Simulation summary

Formula, Space group, Case, measured, Functional, Remark, Result
Cr12CdBa17S36, P1, (-111) facet, -, r2SCAN, may be polar, surface formation energy 0.67 J/m^2
ZnCu2SiTe2Se2, Fmm2, (112) facet, -, r2SCAN+rVV10, -, surface formation energy 0.53 J/m^2
Mg3BN3, P4/mmm, carbon-on-nitrogen substitution, -, "the study of a defect (r2SCAN, against HSE06's band edges, with one trapped carrier's self-interaction removed)", -, "E_f(defect) at E_F = (E_V + E_C)/2 for the most favorable chemical potentials 0.52 eV; formation energy of the defect on its preferred site (Fermi level at midgap, most favourable chemical potentials) 0.52 eV"
Sn2Ag3La, P6/mmm, -, -, r2SCAN+rVV10, -, E_f -0.20 eV atom⁻¹
Mo5SnO8, P2_1/c, (011) facet, -, r2SCAN, -, ΔE_ads of undissociated H2 at the r²SCAN level -0.22 eV
NiCuSb2, P-3m1, -, -, r2SCAN, -, shear modulus 43 GPa; tensile modulus 114 GPa
Ir2Sr2O7, Fd-3m, -, -, r2SCAN, -, E_f -1.71 eV atom⁻¹
Pb2MgTeO6, Fm-3m, -, -, r2SCAN, -, magnetic moment per atom 0.00 μ_B/atom
SnAuAgTe3, P2_1/m, -, -, r2SCAN+rVV10, -, E_f -0.10 eV atom⁻¹
Zr3MgN4, Pm-3m, -, -, r2SCAN, -, compression modulus 245 GPa
LuLaO3, Pnma, -, -, "r2SCAN+rVV10, averaged at 300 K", -, ⟨m_h*⟩ 1.97 m_0
Mg2GeS4, Pnma, Ga on Ge's site, -, "r2SCAN, against HSE06's band edges", -, acceptor level above the VBM 0.75 eV
ordered CdSe0.5S0.5, P3m1, (11-20) facet, -, r2SCAN+rVV10, -, semilocal electron affinity χ = E_vac − E_C 4.70 eV; IE (semilocal DFT) 5.94 eV
Zr3Sr4O10, Pbca, -, -, "an estimate of Ce³⁺'s light (r2SCAN+U ΔSCF and a learned potential's force constants, scaled to measurement)", -, "estimated E_em (Ce³⁺, 5d→4f) 2.66 eV"
thortveitite-type In2Si2O7, -, -, density 5112 kg/m³, HSE06, -, theoretical direct gap E_g^dir 4.82 eV; theoretical E_gap with SO coupling 4.75 eV; volumetric mass density 5.01 g/cm³; ΔE vs. competing phases -12 meV per atom
GaCuGeS4, I-4, -, -, r2SCAN+rVV10, -, theoretical E_gap 1.99 eV